DFT results

[DFT-HSE06] Co₇Ag₅Cu₂ (P3m1, No. 156), Ni on the Co site (site 1 of 7), x_Ni = 14.3%: density of states within about 0.4 eV of the Fermi level = 0.290 states/eV per atom, spin polarisation near the Fermi level = -20.96 %, net spin moment of the cell = 13.63 μB, largest spin moment on one atom = 2.291 μB
[DFT (LDA)] SrAuAg (P-6m2, No. 187): bulk modulus = 59 GPa
[DFT-HSE06] Zr₃TiSb₂As₂ (P3m1, No. 156), neutral Ti on the As site (next to 3 Ti and 3 Zr), 32-atom host supercell, chemical potentials taken from the elemental phases (remark: doubtful: it includes the strain energy of another functional's geometry): formation energy = 4.6 eV
[DFT-PBEsol] MnPd6In (P4/mmm), neutral Pd-on-In antisite, 32-atom cell, from the pure elements: formation energy = 1.8 eV